{"formula": "PtAl", "sg": "P2₁3", "case": "Al self-interstitial", "xc": "r2SCAN", "remark": "not checked against measurements; its lowest form is Al on Pt's site plus Pt interstitial", "migration volume [Å³]": -2.9, "Vineyard attempt frequency [THz]": 25, "magnitude of the saddle's imaginary frequency [THz]": 1.0}
{"formula": "CuAl", "sg": "C2/m", "case": "Al vacancy, cell with β = 125°", "xc": "r2SCAN", "remark": "not checked against measurements; its lowest form is Cu vacancy plus Cu on Al's site", "migration volume (along a) [Å³]": 4.9, "Vineyard attempt frequency (along a) [THz]": 7.6, "magnitude of the saddle's imaginary frequency (along a) [THz]": 3.6}
{"formula": "ScSi", "sg": "Cmcm", "case": "V_Sc–V_Si complex", "xc": "r2SCAN", "remark": "not checked against measurements; uses lower magnetic states in which it wasn't relaxed", "migration volume (along c) [Å³]": -3.7, "Vineyard attempt frequency (along c) [THz]": 64, "magnitude of the saddle's imaginary frequency (along c) [THz]": 2.2}
{"formula": "Al₃Ir", "sg": "P6₃/mmc", "case": "Al self-interstitial", "xc": "r2SCAN", "remark": "not checked against measurements; may depend on the cell's size; may not be converged with the cell's size; uses lower magnetic states in which it wasn't relaxed; the crystal distorts easily, so it may depend on the cell", "migration volume (along c) [Å³]": -9.5, "magnitude of the saddle's imaginary frequency (along c) [THz]": 4.3}
{"formula": "Al₂La", "sg": "Fd3̄m", "case": "La_Al-V_Al pair", "xc": "r2SCAN", "remark": "not checked against measurements", "migration volume [Å³]": 12.8, "Vineyard attempt frequency [THz]": 1.8, "magnitude of the saddle's imaginary frequency [THz]": 3.8}
{"formula": "Rh", "sg": "Fm-3m", "case": "Rh vacancy", "xc": "r2SCAN", "remark": "not checked against measurements", "migration volume [Å³]": 3.0, "Vineyard attempt frequency [THz]": 25, "magnitude of the saddle's imaginary frequency [THz]": 2.9}
{"formula": "Ta2Si", "sg": "I4/mcm", "case": "Si vacancy", "xc": "r2SCAN", "remark": "not checked against measurements; a lower path may exist", "migration volume (in the basal plane) [Å³]": 12.7, "Vineyard attempt frequency (in the basal plane) [THz]": 16, "magnitude of the saddle's imaginary frequency (in the basal plane) [THz]": 2.7}
{"formula": "Ni₅Al₃", "sg": "Cmmm", "case": "Ni vacancy defect, with the a axis shorter than b", "xc": "r2SCAN", "remark": "not checked against measurements", "migration volume (along b) [Å³]": 2.2, "Vineyard attempt frequency (along b) [THz]": 12, "magnitude of the saddle's imaginary frequency (along b) [THz]": 4.0}
{"formula": "TiSi₂", "sg": "Fddd", "case": "V_Ti–V_Si complex, with a the shortest axis and c the longest", "xc": "r2SCAN", "remark": "not checked against measurements; a lower path may exist", "migration volume (along a) [Å³]": -3.1, "Vineyard attempt frequency (along a) [THz]": 110, "magnitude of the saddle's imaginary frequency (along a) [THz]": 3.1}
{"formula": "Re₂Al", "sg": "I4/mmm", "case": "Re_Al-V_Al pair", "xc": "r2SCAN", "remark": "not checked against measurements; uses lower magnetic states in which it wasn't relaxed", "migration volume (in the basal plane) [Å³]": 7.2, "Vineyard attempt frequency (in the basal plane) [THz]": 3.2, "magnitude of the saddle's imaginary frequency (in the basal plane) [THz]": 7.8}
{"formula": "Zr₄Al₃", "sg": "P6/mmm", "case": "Al vacancy defect", "xc": "r2SCAN", "remark": "not checked against measurements", "migration volume (in the basal plane) [Å³]": 1.8, "Vineyard attempt frequency (in the basal plane) [THz]": 12, "magnitude of the saddle's imaginary frequency (in the basal plane) [THz]": 5.0}
{"formula": "Ru₂Si", "sg": "Pnma", "case": "Ru vacancy defect", "xc": "r2SCAN", "remark": "not checked against measurements", "migration volume (along a) [Å³]": 3.5, "Vineyard attempt frequency (along a) [THz]": 3.2, "magnitude of the saddle's imaginary frequency (along a) [THz]": 3.7}
{"formula": "AuAl", "sg": "P2₁/m", "case": "Al self-interstitial, cell with β = 92°", "xc": "r2SCAN", "remark": "not checked against measurements; a lower path may exist", "migration volume (along b) [Å³]": 1.1, "Vineyard attempt frequency (along b) [THz]": 1.1, "magnitude of the saddle's imaginary frequency (along b) [THz]": 1.6}
{"formula": "LiAl", "sg": "Fd3̄m", "case": "Al vacancy defect", "xc": "r2SCAN", "remark": "not checked against measurements; its lowest form is Li vacancy plus Li on Al's site", "migration volume [Å³]": -5.0, "Vineyard attempt frequency [THz]": 350, "magnitude of the saddle's imaginary frequency [THz]": 4.3}
{"formula": "NiSi", "sg": "Pnma", "case": "Ni self-interstitial", "xc": "r2SCAN", "remark": "not checked against measurements", "migration volume (along b) [Å³]": 0.4, "Vineyard attempt frequency (along b) [THz]": 55, "magnitude of the saddle's imaginary frequency (along b) [THz]": 2.7}
{"formula": "IrAl", "sg": "Pm3̄m", "case": "Ir_Al-V_Al pair", "xc": "r2SCAN", "remark": "not checked against measurements", "migration volume [Å³]": 7.3, "magnitude of the saddle's imaginary frequency [THz]": 5.0}
{"formula": "Al2Ti", "sg": "Cmmm", "case": "Al on Ti's site paired with one Ti vacancy, with the a axis shorter than b", "xc": "r2SCAN", "remark": "not checked against measurements; uses lower magnetic states in which it wasn't relaxed", "migration volume (along c) [Å³]": 4.4, "Vineyard attempt frequency (along c) [THz]": 120, "magnitude of the saddle's imaginary frequency (along c) [THz]": 3.1}
{"formula": "Al₈Mo₃", "sg": "C2/m", "case": "Al vacancy defect, cell with β = 101°", "xc": "r2SCAN", "remark": "not checked against measurements", "migration volume (along a) [Å³]": 2.1, "Vineyard attempt frequency (along a) [THz]": 9.5, "magnitude of the saddle's imaginary frequency (along a) [THz]": 4.7}
{"formula": "Al₃Lu", "sg": "Pm3̄m", "case": "Lu_Al-V_Al pair", "xc": "r2SCAN", "remark": "not checked against measurements", "migration volume [Å³]": 8.2, "Vineyard attempt frequency [THz]": 10, "magnitude of the saddle's imaginary frequency [THz]": 3.3}
{"formula": "ZrSi", "sg": "Cmcm", "case": "Zr vacancy defect", "xc": "r2SCAN", "remark": "not checked against measurements; a lower path may exist", "migration volume (along c) [Å³]": 6.1, "Vineyard attempt frequency (along c) [THz]": 25, "magnitude of the saddle's imaginary frequency (along c) [THz]": 2.7}
{"formula": "CoSi2", "sg": "Fm-3m", "case": "interstitial Si", "xc": "r2SCAN", "remark": "not checked against measurements; its lowest form is Si on Co's site plus Co interstitial", "migration volume [Å³]": 3.8, "magnitude of the saddle's imaginary frequency [THz]": 4.6}